Simulation summary

Compound; Symmetry; Method; Result; measured
Cs2Ni3InF12; R-3m; r2SCAN+U; maximum spin moment within an atomic sphere 1.53 Bohr magnetons; -
MnSn₂O₂Br₂; C2/m; r2SCAN+U+rVV10; maximum spin moment within an atomic sphere 4.15 Bohr magnetons; -
HfTi₂Bi; P4/mmm; r2SCAN; maximum spin moment within an atomic sphere 0.92 Bohr magnetons; -
CoNiZn₄; Cmmm; r2SCAN; maximum spin moment within an atomic sphere 0.89 Bohr magnetons; -
RaPtCm₂O₅; P4/mbm; r2SCAN; "maximum spin moment within an atomic sphere 6.34 Bohr magnetons; energy change from the most favourable altermagnetic order to the most favourable competing order -0.4 meV per magnetic atom"; -
Rb₂GaWF₆; Fm3̄m; r2SCAN+U; maximum spin moment within an atomic sphere 1.50 Bohr magnetons; -
Sc2MnIr3Si4; P-4m2; r2SCAN; maximum spin moment within an atomic sphere 3.17 Bohr magnetons; -
Ca₂FeAgN; P4/mmm; r2SCAN; maximum spin moment within an atomic sphere 2.26 Bohr magnetons; -
Cr₄Si₂O₇Br₂; Pc; r2SCAN+U; "maximum spin moment within an atomic sphere 3.11 Bohr magnetons; average spin splitting in the highest 1 eV of occupied states 0.004 eV; average spin splitting in the lowest 1 eV of unoccupied states 0.002 eV"; -
α-MnS; Fm3̄m; r2SCAN; maximum spin moment within an atomic sphere 4.30 Bohr magnetons; ordered moment 5 μB (α, for Mn, low temperature, neutron diffraction)
La₁₂SnSi₅; Immm; r2SCAN; maximum spin moment within an atomic sphere 0.19 Bohr magnetons; -
K2PaIrO6; Fm-3m; r2SCAN; maximum spin moment within an atomic sphere 0.75 Bohr magnetons; -
Y₂CoGa₃; Cm; r2SCAN; maximum spin moment within an atomic sphere 1.59 Bohr magnetons; -
Y₂MnPt₃Al₄; P4̄m2; r2SCAN; maximum spin moment within an atomic sphere 3.67 Bohr magnetons; -
TiCoZn₂; P2₁/m; r2SCAN; maximum spin moment within an atomic sphere 1.46 Bohr magnetons; -
Y₆Fe₂Ga; Immm; r2SCAN; maximum spin moment within an atomic sphere 2.38 Bohr magnetons; -
Y2MnPt7P3; I-4m2; r2SCAN; maximum spin moment within an atomic sphere 4.32 Bohr magnetons; -
V₂AsN; P6₃/mmc; r2SCAN; maximum spin moment within an atomic sphere 1.03 Bohr magnetons; -
Hf₂Ti₃Fe₂; C2/m; r2SCAN; maximum spin moment within an atomic sphere 1.16 Bohr magnetons; -
Rb2MgNp2Se6; C2/m; r2SCAN+rVV10; maximum spin moment within an atomic sphere 3.05 Bohr magnetons; -
CaVSeO₆; P3̄1c; r2SCAN; maximum spin moment within an atomic sphere 0.71 Bohr magnetons; -
MgHfCoRh; P4mm; r2SCAN; maximum spin moment within an atomic sphere 1.08 Bohr magnetons; -
CrMnB; Fddd; r2SCAN; "maximum spin moment within an atomic sphere 2.29 Bohr magnetons; energy change from the most favourable altermagnetic order to the most favourable competing order -55 meV per magnetic atom"; -
CsPdF₃; Pm3̄m; r2SCAN; maximum spin moment within an atomic sphere 1.25 Bohr magnetons; -